Simulation summary

r2SCAN meta-GGA gives Sc4Nb4Sn3Ge [I4mm] (remark: doubtful: the cell and its end members may not have kept one structure) a ΔE_mix vs. P4/nmm ScNbGe and P4/nmm ScNbSn of 14.96 meV per atom.
HISS+SOC gives Sc2Nb2SnGe [Imma] (remark: doubtful: the cell and its end members may not have kept one structure) a ΔE_mix vs. P4/nmm ScNbGe and P4/nmm ScNbSn of 25.97 meV per atom.
r2SCAN+rVV10 gives Sc4Nb4SnGe3 [I4mm] (remark: doubtful: the cell and its end members may not have kept one structure) a ΔE_mix vs. P4/nmm ScNbGe and P4/nmm ScNbSn of 16.95 meV per atom.